With r2SCAN, we obtain for interstitial C near the interface of nitrided SiO2 on the polar faces of 4H-SiC (0.6 Å into the amorphous SiO2 from interface 2, the C face, (000-1), of 4H-SiC against nitrided SiO2, bonded to 1 C + 3 Si at charge +2, bonded to 1 C + 2 Si at charge -4) (remark: one site in one model; one charge is only metastable; includes a wider rearrangement of the stack; its depth differs with its charge; the same calculation in HSE06 missed its lab check) an ε(+2/0) − E_VBM, 4H-SiC of -0.07 eV and an ε(+1/0) − E_VBM, 4H-SiC of -0.03 eV.